1. Pb2ZrTiO6 (Fm-3m): vdW-DF electron effective mass 0.81 m_e
2. PbCdSSe (R3m), at p = 1 GPa: revPBE+D3(BJ) volume 24 Å³/atom
3. ZrWMo2N4 (P-3m1), -1.2% equibiaxial strain in (0001): DFT (PBE) lattice constant a 2.871 Å, lattice constant c 11.68 Å, density 10.42 g/cm³, mean distance to the nearest neighbour 2.176 Å, shortest distance from Mo to its first shell of neighbours 2.147 Å, longest distance from Mo to its first shell of neighbours 2.216 Å
4. KBiTi2Se6 (P4/mmm): MACE-MPA-0 (machine-learned potential) formation energy -0.7 eV/atom
5. HgZnS2 (P3m1), strained +6.75% in shear between [1-100] and [11-20]: HSE06@PBE calculated band gap 1.2 eV
6. ThPdSn (F-43m): DFT (r2SCAN) (remark: without LO-TO splitting) highest zone-center phonon 137 cm-1
7. SnSi2 (P6/mmm): PET-OMat-S (machine-learned potential) (remark: doubtful: it relaxed to a cell whose proportions differ from the given one's by over 8%) energy relative to the I-4m2 structure 262.8 meV/atom
8. YAlO3 (R32), uniaxial [0001] strain of -3%: DFT (PBE) (remark: doubtful) hole mass (harmonic mean over directions) 1.748 m_e
9. CdZnTe2 (R3m), -0.75% biaxial strain in the (0001) plane: AM05 energy relative to the unstrained cell 1.382 meV/atom, mean in-plane stress, positive in tension -0.593 GPa
10. Cd3MgS3Se (R3m): DFT (PBEsol) density 4.449 g/cm³, mean distance to the nearest neighbour 2.496 Å, lattice constant a 8.271 Å, lattice constant c 10.14 Å, mean distance from the Mg site to its 4 nearest neighbours 2.481 Å
11. YLuO3 (R-3c), on the lattice of LaLuO3: DFT (PBEsol) mean distance from the Y site to its 3 nearest neighbours 2.186 Å
12. Cu3Au-type Ni3Mn: MACE-MPA-0 (machine-learned potential) lowest optical phonon at the zone centre (negative if imaginary) 192.2 cm⁻¹